DFT results

crystal	symmetry	system	method	result
WIr7	Fm-3m	-	r2SCAN meta-GGA	compression modulus 377 GPa
N8 Sc3 Zr4(120)	No. 2	-	r2SCAN meta-GGA	electron work function 2.7 eV
Ag1 Se1 Tl1	No. 62	neutral vacant Ag site, Ag-rich	r²SCAN+rVV10	E_f 0.5 eV
Al11 O24 Sb1 Se2 Sr8	No. 81	-	HSE06 hybrid DFT	average volume per atom 18 Å³/atom
Ca1 Mg6 Y1	No. 123	-	r2SCAN meta-GGA	calculated density 2.28 g/cm^3; energy relative to competing phases 21 meV atom⁻¹; cohesive energy per atom 2.14 eV/atom; electronic density of states at the Fermi level N(E_F) 0.39 per eV per atom
W15Mo16Fe	F-43m	-	GGA-PBEsol	calculated density 14.66 g/cm^3; energy relative to competing phases 35 meV atom⁻¹; electronic density of states at the Fermi level N(E_F) 0.49 per eV per atom
Ag1 Ca23 Hf4 O32	No. 10	-	r2SCAN meta-GGA	shear modulus 65 GPa; tensile modulus 162 GPa
Cd2 Ni1 Rh3(01-15)	No. 166	no spin	r2SCAN meta-GGA	γ_surf 1.6 J/m²